Computed values

## AgTaF6 (P42/mcm)
BLYP results
remark: doubtful: it includes the strain energy of another functional's geometry
formation energy: -2.81 eV/atom